[r2SCAN+rVV10] CdMgBaBr₆ (space group P3̄1c): mean electron mass = 0.47 m_e
[r2SCAN+rVV10] Sr2ScInSe5 (space group Cmc21): energy above hull = 18 meV/atom, cohesive energy = 4.50 eV/atom, density = 5.09 g/cm³
[r2SCAN+rVV10] SnSb2Te4 (space group Cmcm): density = 6.29 g/cm³; vs measured: SnSb2Te4 (trigonal, R-3m): density = 6.493 g/cm³ (calculated from lattice parameters)
[r2SCAN+rVV10] Rb3TaS4 (space group Pnma): cohesive energy with spin-orbit coupling = 4.32 eV/atom